{"formula": "AlTi2O5", "sg": "Cmcm", "xc": "r2SCAN+U shifted to the HSE06 gap", "a-axis refractive index at 589 nm": 2.10, "nb(589 nm)": 2.10, "index of refraction for c-polarized light (589 nm)": 0.17}